Calculated properties

- LuScSi2O7 (space group C2), F substituting for O (site 3 of 4), 1 in 21: SevenNet-0 (machine-learned potential) substitutional energy 1.33 eV
- HfSe2, Ti substituting for Hf in a sheet, 1 in 12: PBE (remark: doubtful: it includes the strain energy of another functional's geometry) substitutional energy 0.82 eV